DFT results

Calculations on the bcc lithium(100)/cubic cesium lead fluoride (100) interface with r²SCAN+rVV10 (remark: this method failed a lab check: work of separation) yield a work per unit area to separate the interface into two free surfaces of 0.730 J/m². Calculations on the trigonal magnesium iodide (0001)/orthorhombic iron diphosphide (010) interface with r²SCAN+rVV10 yield a work per unit area to separate the interface into two free surfaces of 0.227 J/m², a d$_{min}$ (film–substrate) of 3.67 angstrom and a potential step due to the interface dipole of -0.237 eV. With r²SCAN+rVV10, we obtain for the hexagonal tungsten disulfide (0001)/hexagonal cadmium selenide (10$\bar{1}$0) interface a work per unit area to separate the interface into two free surfaces of 0.255 J/m², a d$_{min}$ (film–substrate) of 3.28 angstrom and a potential step due to the interface dipole of -0.252 eV. With r²SCAN+rVV10, we obtain for P42/mnm IrO2(110) on Pm-3m Po(100) a work per unit area to separate the interface into two free surfaces of 1.76 J/m², a d$_{min}$ (film–substrate) of 2.26 angstrom and a contact potential V$_c$ of 1.61 eV. With r²SCAN+rVV10, we obtain for the cubic potassium hexachloropalladate(IV) (110)/cubic gallium arsenide (110) interface a work per unit area to separate the interface into two free surfaces of 0.620 J/m², a d$_{min}$ (film–substrate) of 2.23 angstrom and a potential step due to the interface dipole of 1.14 eV. Calculations on the bcc lithium(110)/cubic tantalum nitride (100) interface, coincidence cell 2 with r²SCAN+rVV10 yield a work per unit area to separate the interface into two free surfaces of 1.72 J/m², a d$_{min}$ (film–substrate) of 1.92 angstrom and a contact potential V$_c$ of 0.146 eV. With r²SCAN+rVV10, we obtain for the tetragonal titanium trialuminide (101)/tetragonal MnPd(110) interface a work per unit area to separate the interface into two free surfaces of 3.10 J/m², a d$_{min}$ (film–substrate) of 2.33 angstrom and a contact potential V$_c$ of 0.273 eV. With r²SCAN+rVV10, we obtain for the α-CdP$_2$(100)/zinc-blende aluminum antimonide (110) interface a work per unit area to separate the interface into two free surfaces of 0.496 J/m², a d$_{min}$ (film–substrate) of 2.47 angstrom and a potential step due to the interface dipole of -0.389 eV. Calculations on the monoclinic tantalum diarsenide (20$\bar{1}$)/cubic trivanadium silicide (100) interface with r²SCAN+rVV10 yield a work per unit area to separate the interface into two free surfaces of 3.11 J/m², a d$_{min}$ (film–substrate) of 2.31 angstrom and a contact potential V$_c$ of 1.72 eV. Calculations on the trigonal hafnium disulfide (0001)/trigonal CaMg$_2$As$_2$(0001) interface with r²SCAN+rVV10 yield a work per unit area to separate the interface into two free surfaces of 0.437 J/m², a d$_{min}$ (film–substrate) of 2.76 angstrom and a potential step due to the interface dipole of 1.05 eV. With r²SCAN+rVV10, we obtain for the hexagonal aluminum nitride (11$\bar{2}$0)/hexagonal zinc oxide (11$\bar{2}$0) interface, coincidence cell 2 a work per unit area to separate the interface into two free surfaces of 3.96 J/m², a d$_{min}$ (film–substrate) of 1.83 angstrom and a potential step due to the interface dipole of -0.00796 eV. Calculations on P4/mmm BaNb7O9(001) on Fm-3m TaN(100) with r²SCAN+rVV10 yield a work per unit area to separate the interface into two free surfaces of 2.84 J/m², a d$_{min}$ (film–substrate) of 2.16 angstrom and a contact potential V$_c$ of 0.345 eV.